First-principles data

compound & space group & case & theory & remark & result \\
\hline
Sr₂TaNbN₂O₄ & P4bm & - & MS1 & doubtful: it includes the strain energy of another functional's geometry & total-energy difference E − E(ordered I4) 0.103 meV per atom \\
zirconium monosulfide & P4/nmm & (110) in-plane biaxial strain of +3%, no out-of-plane cell relaxation & r2SCAN & - & DOS within ~0.2 eV of EF 0.677 states/eV per atom; Fermi velocity averaged over the Fermi surface 4.555 10⁵ m/s; energy relative to the unstrained structure 26.73 meV per atom; average in-plane normal stress (+ tensile, − compressive) 7.177 GPa \\
Ag₂CuAl₃ & P4/mmm & - & vdW-DF3-opt1 & - & volume 15.3 Å3/atom \\
Ni₅Ge & C2/m & - & r2SCAN & - & volume 10.9 Å3/atom \\
Co₈RhIr & P3m1 & - & SevenNet-0 (machine-learned potential) & - & K0 234 GPa \\
TaNb₂Si₃Ge₃ & C2 & - & SOGGA11 & - & ΔEf -0.40 eV/atom \\
Hf3NbC2N2 & R3m & - & PET-OMat-S (machine-learned potential) & - & volume 11.9 Å3/atom \\
Ga₂BN₃ & Imm2 & pressure: 7.5 GPa & revTPSS & - & calculated smallest direct gap 2.672 eV \\